formula; space group; case; functional; remark; WF [eV]; lab value
BiTi2(100) surface; I4/mmm, tetragonal; 10.2 Å film; r2SCAN+SOC; -; 4.0; -
V2Mn3CoSi2; R3m; (11-20) surface, 9.9 Å film; DFT (PBEsol); doubtful; 4.8; -
AgPd8Fe2(100) surface; C2/m, monoclinic; 19.8 Å film; DFT (PBEsol); -; 4.6; -
IrW(110) surface; P4/mmm, tetragonal; 7.8 Å film; DFT (PBEsol); -; 4.9; -
In5NiRh4(110) surface; P4/mmm, tetragonal; 8.8 Å film; r2SCAN+rVV10; -; 4.6; -
rhodium metal(001) surface; Fm-3m, cubic; 9.4 Å film; DFT (PBEsol); -; 5.2; Rh (fcc, Fm-3m): work function 4.8 eV (photoelectric)
Al2Cu2Ni; -; film, in (010) orientation,, about 7 Å thick ({001} on the underlying tetragonal axes), with In for the outermost Al; r2SCAN meta-GGA; -; 4.5; -
RuMoGe4(010) surface; P2_1/m, monoclinic; 7.0 Å film; vdW-DF-C09; -; 4.5; -
ThCr2Si2-type Co2LaP2(101) surface; I4/mmm, tetragonal; 7.1 Å film; DFT-LDA; -; 4.5; -
CuPd8; -; film, in (110) orientation,, about 12 Å thick ({100} on the underlying cubic axes), with Pt for the outermost Pd; HSE06 hybrid DFT; -; 5.8; -
CsCl-type ZnSc(110) surface; -; 9.3 Å film; DFT-LDA; -; 3.9; -
ZnMg4Ca2(0001) surface; R-3m, rhombohedral; 7.4 Å film; HSEsol; doubtful; 3.7; -
Sc5Sb4S(110) surface; I4/mmm, tetragonal; 5.7 Å film; DFT (PBEsol); -; 4.1; -
BiAg5Mg4(110) surface; P4/mmm, tetragonal; 9.5 Å film; DFT-LDA; -; 3.9; -
GdSi; Pnma; (010) surface, 7.7 Å film; HISS; -; 3.3; -
CuNiF6(11-20) surface; R-3, rhombohedral; 12.2 Å film; DFT (PBEsol); -; 8.9; -
ZrNi2Ge2(100) surface; I4/mmm, tetragonal; 7.6 Å film; BEEF-vdW; -; 4.7; -
tantalum hemicarbide(11-20) surface; P-31m, trigonal; 10.7 Å film; DFT (PBEsol); -; 3.7; -
SnAg(110) surface; I4/m, tetragonal; 15.0 Å film; DFT-LDA; -; 4.3; -
Pd4RhCa5(101) surface; P4/mmm, tetragonal; 10.3 Å film; HSE06 hybrid DFT; -; 2.8; -
InTi2Hf3(010) surface; Cmmm, orthorhombic; 19.8 Å film; DFT (PBEsol); -; 4.1; -
Pt5Fe4(110) surface; I4/mmm, tetragonal; 22.7 Å film; r2SCAN meta-GGA; -; 4.8; -
SnB2O3F2; P31m, trigonal; 2D slab, 3 layers; r2SCAN+rVV10; doubtful; 10.2; -
Ni5Cu4; I4/mmm; (001) surface, 7.0 Å film; HSE06 hybrid DFT; doubtful: the cells may be in different spin or electronic states, so their differences needn't come from the stated change; 4.3; -